Computed values

4H-SnS2 in P63mc, Bi substituting for S (site 2 of 2), 1 in 16 by r2SCAN+D3(BJ)-ATM => substitution energy 2.3 eV
At2FLa in R3m, #160, tellurium on the astatine site (site 1 of 2), substitution level 1/14 by rVV10 => substitution energy 1.8 eV
As5BGa2In2 in I-4m2, #119, bismuth on the arsenic site (next to 4 Ga), substitution level 1/25 by AM05 (remark: doubtful: it includes the strain energy of another functional's geometry) => substitution energy 1.2 eV
LaMgRu in P31m, #157, nickel on the ruthenium site (next to 3 La and 6 Mg), substitution level 1/9 by r2SCAN+rVV10 => substitution energy -0.7 eV